RPBE run on tetragonal W₅Si₃ (space group I4/mcm), W₅Si₃-type phase, under pure shear stress on (010) along [001] finished: true shear stress (at 1.4% shear strain) = 1.39 GPa, true shear stress (at 3.5% shear strain) = 3.47 GPa, true shear stress (at 7% shear strain) = 6.89 GPa, true shear stress (at 10.5% shear strain) = 10.0 GPa, true shear stress (at 14% shear strain) = 12.7 GPa, true shear stress (at 17.5% shear strain) = 14.8 GPa